r2SCAN+U run on SrFe₈In₄V₂O₂₄ (P3̄m1, No. 164) finished: bulk modulus K = 159 GPa
r2SCAN+DMFT on the frontier bands at 600 K run on TiVO₄ (P2₁, No. 4), bands: r2scan, kelvin: 600 finished: single-axis instantaneous local moment (frontier-band DMFT) = 1 μ_B
r2SCAN+U run on FePO₄ (P1̄, No. 2) finished: average voltage vs. Li down to 1.5 V = 2.70 V, gravimetric Li capacity (1.5 V lower cut-off) = 533 mAh/g, relative volume change upon reaction with lithium down to 1.5 V = 13 %, share of the capacity that could be charge-compensated by complete reduction of iron = 100 %
r2SCAN+rVV10 run on Cd₃TeO₅ (P2₁, No. 4) finished: crystallographic density Dx = 7.29 g/cm3, energy relative to competing phases = 52 meV/atom, cohesion energy = 3.57 eV/atom
r2SCAN+DMFT at 600 K with a fixed double counting run on Ta12CrGa5C6 (P-62m), double counting: fixed, bands: r2scan, kelvin: 600 finished: share of the density of states projected onto magnetic ions at the poorer gap edge in dynamical mean-field theory (0 if there is no gap or a wide band sets it) = 0.00 %
hybrid DFT (HSE06) run on Pb₂MnSi₂O₇Cl (P4bm, No. 100) finished: net magnetization = 0.0 Bohr magnetons per atom
DFT (r2SCAN) run on Nb₅N₄ (R3̄m, No. 166) finished: calculated band gap Eg = 0.0 eV; vs measured: NbN0.80 (alloy): band gap 0 eV (metallic, no gap)
DFT (r2SCAN) run on ordered Sn₀.₂₅Si₀.₇₅ (P6₃/mmc, No. 194) finished: heat of formation = 0.2 eV/atom
r2SCAN+rVV10 run on ZrRuP₂ (Pnma, No. 62) finished: V/N = 17 Å3/atom
DFT (PBEsol) run on TiFeAl (Cmcm, No. 63), (1 3 0) surface finished: surface energy σ = 2.2 J m-2
DFT (r2SCAN) run on GaBO₃ (C2/m, No. 12) finished: calculated band gap Eg = 5.0 eV
r2SCAN+U run on NiO (Fm-3m) finished: shear modulus of elasticity = 108 GPa, E-modulus = 277 GPa; vs measured: shear modulus 84 GPa (298 K, fully dense), Young's modulus 220 GPa (298 K, fully dense)
DFT (r2SCAN) run on ZnGa₂SnN₄ (Pna2₁, No. 33) finished: shear modulus of elasticity = 90 GPa, E-modulus = 231 GPa
DFT (r2SCAN) run on GaSi₃ (P1̄, No. 2) finished: crystallographic density Dx = 3.16 g/cm3, energy relative to competing phases = 32 meV/atom, cohesion energy = 4.18 eV/atom, DOS at the Fermi level = 0.08 per eV per atom
r2SCAN+U run on Ac4NiMn3O12 (I41/a) finished: calculated band gap Eg = 0.0 eV
DFT (r2SCAN) run on LaTa2NbN6 (P21/c) finished: net magnetization = 0.0 Bohr magnetons per atom
r2SCAN+rVV10 run on Cr₂RuSb₆ (P2₁/c, No. 14) finished: crystallographic density Dx = 7.77 g/cm3, energy relative to competing phases = 22 meV/atom
PBEsol+DMFT at 600 K with no U on the anions run on rutile RuO₂, double counting: following, bands: pbesol, kelvin: 600 finished: share of the density of states projected onto magnetic ions at the poorer gap edge in dynamical mean-field theory (0 if there is no gap or a wide band sets it) = 0.00 %
DFT (r2SCAN) run on U₂OsGa₃ (P6₃/mmc, No. 194) finished: net magnetization = 1.0 Bohr magnetons per atom
r2SCAN+rVV10 run on BiCuO2F (Cc) finished: heat of formation = -1.4 eV/atom
r2SCAN+rVV10 run on ScMoSbO₆ (C2/c, No. 15) finished: crystallographic density Dx = 5.22 g/cm3, energy relative to competing phases = 40 meV/atom, cohesion energy = 5.77 eV/atom
r2SCAN+rVV10 run on Ca₂SnS₄ (Fddd, No. 70) finished: net magnetization = 0.0 Bohr magnetons per atom
DFT (r2SCAN) run on Fe₃Co₂Al₈ (I4̄3m, No. 217) finished: heat of formation = -0.2 eV/atom
derived from r2SCAN and from the RPA on the volume (on r2SCAN's orbitals) run on Ag2MgI4 (I-42m) finished: decrease in size with the random phase approximation = 4.0 %
r2SCAN+rVV10 run on Au₃SeF (P3m1, No. 156) finished: heat of formation = 0.0 eV/atom
r2SCAN+rVV10 run on Ti3PtP2 (Cmcm) finished: net magnetization = 0.0 Bohr magnetons per atom
r2SCAN+rVV10 run on WFeBi₂ (Cm, No. 8) finished: crystallographic density Dx = 11.07 g/cm3, energy relative to competing phases = 75 meV/atom, cohesion energy = 4.53 eV/atom
DFT (r2SCAN) run on SrY₃Cu₄O₈ (R3̄m, No. 166) finished: maximum local magnetic moment = 0.18 μ_B, spontaneous magnetization = 0.05 T, abs(P(EF)) = 97 %, E(lowest non-FM order) − E(FM) = 4 meV per magnetic atom
DFT (r2SCAN) run on BaLaNbVO₆ (R3̄, No. 148), (112̄0) surface finished: ionization potential = 3.4 eV
r2SCAN+U run on CuPdO₂ (P4₂/mmc, No. 131) finished: heat of formation = -0.7 eV/atom
r2SCAN+rVV10 run on BaZr(BO3)2 (R-3) finished: crystallographic density Dx = 4.44 g/cm3, energy relative to competing phases = -9 meV/atom, cohesion energy = 7.01 eV/atom
DFT (r2SCAN) run on BaLaSn₂N₃ (Cmcm, No. 63) finished: V/N = 20 Å3/atom